r²SCAN predicts that the Ca-Ir-Ga compound CaIrGa3 (space group I4mm, No. 107) (in the CaIrSn3 lattice) has a computed band gap of 0.00 eV.

r²SCANh predicts that the copper zinc gallium selenide Cu2ZnGa2Se5 (space group Cm, No. 8) has a computed band gap of 0.90 eV.

optB88-vdW gives the rubidium lead arsenide Rb2PbAs2 (space group Ibam, No. 72) a computed band gap of 0.35 eV.

LDA gives Ge2Si (space group Imm2, No. 44) (under uniaxial strain of -4.5% in the [001] direction) a computed band gap of 0.00 eV.

HSE06 predicts that the silver selenide Ag5Se (space group P-62m, No. 189) has a computed band gap of 0.00 eV.

r²SCAN gives the rubidium gold fluoride Rb2AuF5 (space group P4/mmm, No. 123) (in the Rb2CuF5 lattice) a computed band gap of 0.00 eV.

HSE06 predicts that NaLiZnGeSe4 (space group Pc, No. 7) has a computed band gap of 2.76 eV.

r²SCAN gives the cobalt oxide CoO (space group Cmc21, No. 36) (remark: doubtful: it relaxed to a cell whose proportions differ from the given one's by over 8%) a computed band gap of 0.44 eV.